Within DFT (r2SCAN), CsNaTiO3 (Cmcm) is found to have a vibrational frequency with the highest IR intensity of 317 cm^-1, an IIR of the strongest band of 1634 km/mol, a summed IR intensity ΣI_IR of 4040 km/mol and a highest longitudinal-optic (LO) polar mode frequency of 847 cm^-1.
Within r2SCAN+rVV10 and r2SCAN, CaAl2Si2-type BaMg₂As₂ is found to have a vibrational frequency with the highest IR intensity of 238 cm^-1, an IIR of the strongest band of 919 km/mol, a summed IR intensity ΣI_IR of 1588 km/mol and a highest longitudinal-optic (LO) polar mode frequency of 305 cm^-1.